Calculated properties

Ca₄LaLuGe₂N₂ [#123] ((1+1) SL) was studied in WC, where its DOS near EF (about ±0.4 eV) equals 0.088 states/eV per atom.
Within r2SCAN+D3(BJ), AgAuP2O4 [Pm] (2 + 2 superlattice) is found to have a formation energy per atom of -1.22 eV atom⁻¹.
Within r2SCAN+D3(BJ), SmBiO2Br2 [P4mm] (1 + 1 superlattice) is found to have a formation energy per atom of -2.24 eV atom⁻¹.
Within HSE06 hybrid DFT, RuAl₂ [#62] is found to have a formation energy per atom of -0.77 eV atom⁻¹.
Within r2SCAN meta-GGA, Ti6TeS [C2/m] (2 + 2 superlattice) is found to have a cell volume per atom of 16.7 Å3/atom.
CoNiSi₂ [#4] was studied in DFT-LDA (remark: doubtful: it includes the strain energy of another functional's geometry), where its formation energy per atom equals -0.63 eV atom⁻¹.
Within OFR2, LaNbVSi₂C [#123] ((1+1) SL) (remark: doubtful: it includes the strain energy of another functional's geometry) is found to have a formation energy per atom of -0.65 eV atom⁻¹.
Within DFT (PBEsol), BaLiCuO₂ [#115] ((2+2) SL) is found to have a cell volume per atom of 15.9 Å3/atom.